First-principles data

r²SCAN+rVV10 gives YOI/InSe bilayer an E$_b$ of 10.7 meV/Å², an interface spacing of 3.71 Å and an interface dipole energy of -0.0760 eV.

r2SCAN predicts that T2-Ta$_5$SiB$_2$ (I4/mcm) has a ΔH$_f$ of -0.7 eV per atom.

r²SCAN+rVV10 gives C54 RuAl$_2$(111) with an orthorhombic Si$_2$CN$_4$(100) overlayer a work of separation of 1.86 J/m², a minimum atom–atom distance between film and substrate of 1.82 Å and an interface dipole potential of 0.431 eV.

r²SCAN+rVV10 gives low-BaSi$_2$O$_5$(100) with a tetragonal TiAl$_3$(101) overlayer (remark: this method failed a lab check: work of separation) a work of separation of 0.610 J/m².

r2SCAN predicts that cubic AuIn$_2$ (Fm$\bar{3}$m) has a bulk modulus B of 68 GPa.

r²SCAN+rVV10 with HSE06 band edges gives R-3m SrCN2(01-12) on Pnma Sb2Se3(101) a band offset VBM(SrCN$_2$) − VBM(Sb$_2$Se$_3$) of -0.325 eV and a band offset CBM(SrCN$_2$) − CBM(Sb$_2$Se$_3$) of 2.74 eV.

r²SCAN+rVV10 gives orthorhombic Zn$_2$SnO$_4$(101) [spinel (111)] with a hcp Er(0001) overlayer a minimum atom–atom distance between film and substrate of 2.13 Å and an interface dipole potential of 0.280 eV.

r²SCAN+rVV10 with HSE06 band edges predicts that the trigonal PtS$_2$(0001)/rhombohedral RbHoO$_2$(0001) heterojunction (remark: 4f levels left out) has a band offset VBM(PtS$_2$) − VBM(RbHoO$_2$) of -0.194 eV and a band offset CBM(PtS$_2$) − CBM(RbHoO$_2$) of -4.06 eV.